{"compound": "TlCrSiO4", "space_group": "P2_13", "method": "PBE+U", "highest spin moment of any atom [Bohr magnetons]": 2.830}
{"compound": "In8TeSeS6", "space_group": "Cm", "system": "-1% biaxial strain in the (010) plane", "method": "DFT (PBE)", "maximum distance from Se to its first-shell neighbors [Å]": 2.688}
{"compound": "ordered Sn0.5Si0.5O2", "space_group": "F-43m", "system": "using the GeSiO4 cell parameters", "method": "DFT (PBE)", "average distance from the Sn site to its 4 nearest neighbors [Å]": 1.807}
{"compound": "AlIn2GaO6", "space_group": "R3", "method": "r2SCANh", "calculated E_g^dir [eV]": 4.068}
{"compound": "Sn2Mo2Se7Te", "space_group": "Pm", "method": "PBE+D3(BJ)", "volume per atom [A^3/atom]": 24.5}
{"compound": "chalcopyrite zinc silicon arsenide", "system": "-3% (100) biaxial strain, out-of-plane dimension fixed", "method": "DFT (PBEsol)", "remark": "doubtful", "average of the two in-plane principal stresses (tension taken as positive) [GPa]": -6.149}
{"compound": "LaY5O9", "space_group": "Cm", "system": "biaxially strained by +1.6% in the (001) plane", "method": "DFT (PBE)", "maximum distance from La to its first-shell neighbors [Å]": 2.855, "strain perpendicular to the (001) plane [%]": -0.979}
{"compound": "ordered GeS0.25Se0.75", "space_group": "Pm", "system": "at p = 4 GPa", "method": "rev-vdW-DF2", "calculated E_g^dir [eV]": 0.768}